Simulation summary

Formula & Symmetry & System & Functional & Density of states within about 0.2 eV of the Fermi level [states/eV per atom] \\
\hline
Sc₂GaSn₃ (101) surface & #141 & 8.2 Å film & LDA & 0.660 \\